Calculated properties

cubic Mo (Im-3m, cubic), ledge along [01-1] characteristic of vicinal planes tilted towards (111) from the (211) face, no reconstruction, monolayer-high, from the (533) vicinal surface with 14.4 Å wide terraces by PBEsol (remark: rough, as it depends on the slab's thickness; such dipoles came out smaller than the few measured ones) -> step dipole moment per period (positive if it lowers the work function) 0.109 D
cubic RuAl intermetallic (Pm-3m, cubic), surface step with line direction [1-10] on the (110) plane, unreconstructed single-layer step, vicinal (4 4 -1) surface, terrace width 11.9 Å, most stable edge termination in PBEsol at mid-range chemical potentials, lowest-coordinated atom 7-fold Al, excess of 0.5 Al atoms per period relative to bulk plus terraces by PBEsol (remark: such dipoles came out smaller than the few measured ones) -> step dipole moment per period (positive if it lowers the work function) 0.099 D
cubic titanium nitride TiN (Fm-3m, cubic), surface step with line direction [010] on the (100) plane, no reconstruction, monolayer-high, from the (301) vicinal surface with 6.3 Å wide terraces by RPBE on rescaled PBEsol geometries (remark: rough, as it depends on the slab's thickness; such dipoles came out smaller than the few measured ones) -> step dipole moment per period (positive if it lowers the work function) -0.012 D
Al₃Sc intermetallic, B step edge (close-packed, triangular microfacet) on the (111) face, L12 structure, unreconstructed, one layer high, from the vicinal (221) surface with terraces 8.3 Å wide, second lowest-energy edge termination in PBEsol at midway chemical potentials, whose least coordinated atom is Al with 7 neighbours, with 0.33 fewer Sc atoms per period than the crystal and its terraces would have by RPBE on rescaled PBEsol geometries (remark: such dipoles came out smaller than the few measured ones) -> step dipole moment per period (positive if it lowers the work function) 0.235 D
cobalt silicide CoSi₂, {100}-microfaceted close-packed step (A step) on the (111) surface, fluorite phase, monolayer step from vicinal (223), unreconstructed 15.2 Å terraces topped by an intact Si-Co-Si triple layer, PBEsol-preferred edge termination at the middle of the chemical potential range, its most undercoordinated atom Si with 5 neighbors, 1 extra Si per repeat unit beyond bulk and terraces by RPBE on rescaled PBEsol geometries (remark: such dipoles came out smaller than the few measured ones) -> step dipole moment per period (positive if it lowers the work function) 0.216 D
Cu (Fm-3m), step along [1-12] on the (110) surface, unreconstructed, one layer high, from the vicinal (13 11 -1) surface with terraces 12.4 Å wide by PBEsol (remark: rough, as it depends on the slab's thickness; such dipoles came out smaller than the few measured ones) -> step dipole moment per period (positive if it lowers the work function) 0.028 D
Ir (Fm-3m), step along [011] on the (100) surface, unreconstructed, one layer high, from the vicinal (11 -1 1) surface with terraces 14.9 Å wide by RPBE on rescaled PBEsol geometries (remark: such dipoles came out smaller than the few measured ones) -> step dipole moment per period (positive if it lowers the work function) 0.123 D
NiAl (Pm-3m), step along [001] on the (110) surface, unreconstructed, one layer high, from the vicinal (320) surface with terraces 10.1 Å wide, lowest-energy edge termination in PBEsol at midway chemical potentials, whose least coordinated atom is Al with 8 neighbours, with 0.5 more Al atoms per period than the crystal and its terraces would have by PBEsol (remark: such dipoles came out smaller than the few measured ones) -> step dipole moment per period (positive if it lowers the work function) 0.259 D